Simulation summary

| Crystal | Symmetry | Case | experiment | Theory | Remark | Result |
|---|---|---|---|---|---|---|
| CdMnS2 | Cm | -1.2% uniaxial strain along [100] | - | DFT-PBE | doubtful | hole mass (harmonic mean over directions) 0.668 m_e |
| LaLuAl2O6 | Imm2 | - | - | DFT-PBEsol | - | lattice constant a 5.282 Å; lattice constant b 7.454 Å; lattice constant c 5.287 Å; density 7.399 g/cm³; mean distance to the nearest neighbour 1.973 Å; shortest distance from La to its first shell of neighbours 2.321 Å |
| ordered LaAl1.5In0.5 | Pmm2 | -2% biaxial strain in the (001) plane | - | PET-OMAD-S (machine-learned potential) | - | energy relative to the unstrained cell 6.274 meV/atom; mean in-plane stress, positive in tension -2.145 GPa |
| SnCdS2 | Cm | - | - | r2SCAN+rVV10 | doubtful: it includes the strain energy of another functional's geometry | formation energy -0.59 eV/atom |
| WC-type niobium nitride | - | +3% uniaxial strain along [1-100] | unstrained NbN (phase not stated): band gap = 0 eV (a metal, no gap) | DFT-r2SCAN | - | calculated band gap 0.00 eV |
| AgPd6AuSn4 | C2/m | +1% biaxial strain in the (001) plane | - | DFT-PBEsol | - | longest distance from Ag to its first shell of neighbours 3.119 Å; strain normal to the (001) plane -1.526 % |
| NbWMo2S8 | Pmm2 | - | - | GFN1-xTB (tight binding) | - | volume 17.1 Å³/atom |
| SnSi7 | Pmm2 | on the lattice of GeSi7 | - | DFT-HSE06 | - | calculated smallest direct gap 0.818 eV |
| Mg6ZnS7 | R-3m | - | - | mBJ | - | calculated smallest direct gap 3.558 eV |
| iron vanadate (FeVO4) | Immm | - | - | LAK | - | magnetic moment 0.00 μB/atom |
| TiSi | Cmmm | +3% biaxial strain in the (001) plane, other dimensions held | - | DFT-r2SCAN | - | density of states within about 0.2 eV of the Fermi level 0.548 states/eV per atom; energy relative to the unstrained cell 22.66 meV/atom; mean in-plane stress, positive in tension 7.911 GPa |
| NbV3O8 | Cmmm | - | - | SevenNet-l3i5 (machine-learned potential) | - | volume 11.0 Å³/atom |